DFT results

r2SCAN+rVV10 predicts that a free-standing (101) film of 5 cation layers cut from tetragonal (P42/nmc) HfO2 (indexed on a 3.6 × 3.6 × 5.2 Å cell, with 1 × (O added as a peroxide) on each face per 45 Å² cell) (remark: not checked against measurements; the k-mesh can miss a band edge) has a mean ionization potential (IP) of the top and bottom surfaces of 6.89 eV, an E<sub>vac</sub> − E<sub>CBM</sub> averaged over both faces of 3.14 eV and a calculated bandgap (counting any surface states) of 3.75 eV.